{"compound": "Fe2Mn", "space_group": "Cmcm, orthorhombic", "system": "-2.4% biaxial strain in the (100) plane", "method": "r2SCAN", "density of states within about 0.2 eV of the Fermi energy [states/eV per atom]": 1.036, "E_strained − E_unstrained [meV atom⁻¹]": 23.13, "mean biaxial stress (tension positive) [GPa]": -16.29}
{"compound": "Mo2WAl", "space_group": "Fm-3m", "method": "LDA (VWN)", "density of states within about 0.2 eV of the Fermi energy [states/eV per atom]": 0.863, "Fermi velocity averaged over the Fermi surface [10⁵ m/s]": 4.324}
{"compound": "Al3Cu4Rh", "space_group": "P3m1, trigonal", "method": "r2SCAN", "density of states within about 0.2 eV of the Fermi energy [states/eV per atom]": 0.336}
{"compound": "Ba5Ga", "space_group": "P4/mmm", "method": "HSE06", "density of states within about 0.2 eV of the Fermi energy [states/eV per atom]": 1.201}
{"compound": "Pt2Ru", "space_group": "P-3m1, trigonal", "method": "WC", "density of states within about 0.2 eV of the Fermi energy [states/eV per atom]": 1.289, "Fermi velocity averaged over the Fermi surface [10⁵ m/s]": 4.061}
{"compound": "Cu7Ir", "space_group": "P4/mmm, tetragonal", "method": "HSE12", "density of states within about 0.2 eV of the Fermi energy [states/eV per atom]": 0.247}
{"compound": "Sr2PdPtGe6", "space_group": "Amm2", "method": "r²SCAN+SOC", "density of states within about 0.2 eV of the Fermi energy [states/eV per atom]": 0.349}
{"compound": "AlLa2Si2", "space_group": "Immm, orthorhombic", "method": "vdW-DF-cx", "density of states within about 0.2 eV of the Fermi energy [states/eV per atom]": 0.762}
{"compound": "SnV4O2Se", "space_group": "P-6m2, hexagonal", "method": "HSE06", "density of states within about 0.2 eV of the Fermi energy [states/eV per atom]": 0.272}
{"compound": "L12 Ni3Cr", "space_group": "Pm-3m, cubic", "method": "AM05", "density of states within about 0.2 eV of the Fermi energy [states/eV per atom]": 1.123, "Fermi velocity averaged over the Fermi surface [10⁵ m/s]": 2.075, "spin polarization near the Fermi level [%]": 82.03, "maximum local spin moment [μ_B]": 2.047}
{"compound": "AuGeSb", "space_group": "P3m1, trigonal", "method": "SOGGA", "density of states within about 0.2 eV of the Fermi energy [states/eV per atom]": 0.421, "Fermi velocity averaged over the Fermi surface [10⁵ m/s]": 11.90}
{"compound": "CuLaTe", "space_group": "P-6m2, hexagonal", "method": "r2SCAN", "density of states within about 0.2 eV of the Fermi energy [states/eV per atom]": 0.214, "polarization-averaged intraband plasma energy [eV]": 1.753, "bare in-plane plasma frequency ω_p,ab [eV]": 1.854, "c-axis unscreened plasma energy [eV]": 1.532, "ρ × λ (directional average) [10⁻¹⁶ Ω m²]": 76.57, "resistivity–mean free path product in the basal plane [10⁻¹⁶ Ω m²]": 74.34}